Simulation summary

reaction Al(Me-amd)(CH3)* → Al(Me-amd)* + CH3* on Ni(111), Me-amd: N,N'-dimethylacetamidinate | optB88-vdW//rev-vdW-DF2 (remark: this method puts whole depositions too far uphill) | reaction energy (each species adsorbed separately) 0.07 eV
bare Mo(110) slab, reaction Mo(CO)6 → Mo(CO)5* + CO* at a full inhibitor layer of hexafluoroacetylacetone (enol) (bound by Hhfac → C5HO2F6* + ½ H2; 2.6 per nm²), less one molecule per cell,, 1.54 nm² cell | r²SCAN+rVV10 (remark: not checked against measurements) | reaction energy (from the separated reactants to the adsorbed products) -3.81 eV
Cl-elimination step SiCl3OCH(CH2N(CH3)2)(CH3)(ad) → SiCl2OCH(CH2N(CH3)2)(CH3)(ad) + Cl(ad) on the Ni/Si termination of NiSi(111) | r²SCAN+rVV10//rev-vdW-DF2 (remark: not checked against measurements) | reaction energy (each species adsorbed separately) -1.24 eV
SiHCl* → SiH* + Cl* on Rh(111) | r²SCAN+rVV10//rev-vdW-DF2 (remark: not checked against measurements; the slab's lower magnetic state isn't used) | reaction energy (each species adsorbed separately) -0.61 eV